Calculated properties

crystal, system, method, remark, result
non-crystalline Ga-Zn oxide of metal composition Ga:Zn = 2:1, "O atom (bonded to 1 Ga and 2 Zn; 3.02 Å from the defect) at an O vacancy (charge +2; the missing O was bonded to 3 Ga and 1 Zn; nearest metals Ga at 2.4 Å, Ga at 2.4 Å, Ga at 2.5 Å, Zn at 2.7 Å and Zn at 3.0 Å)", LAK on r²SCAN geometries, such values missed their lab check; a learned potential made the glass; includes a lasting rearrangement of the glass, quadrupole coupling C_Q of ¹⁷O 5.15 MHz
ligand redistribution RhCl3(g) + BBr3(g) → RhBrCl2(g) + BBr2Cl(g), -, transition-state theory with Eckart tunneling on CCSD(T)//ωB97X-D3(BJ), "not checked against measurements; in ωB97M-V at 300 °C it's limited by collisions, so only an upper bound; a ground state's spin is unsure; a lower saddle may exist; overstated, as the saddle lies below the reactants; its basis overbinds saddles with such heavy atoms, so the barrier is probably too low", "log10 of the rate constant in cm³ molecule⁻¹ s⁻¹ (100 °C, high-pressure limit) -9.7; log10 of the rate constant in cm³ molecule⁻¹ s⁻¹ (200 °C, high-pressure limit) -9.6; log10 of the rate constant in cm³ molecule⁻¹ s⁻¹ (300 °C, high-pressure limit) -9.6; log10 of the rate constant in cm³ molecule⁻¹ s⁻¹ (400 °C, high-pressure limit) -9.6"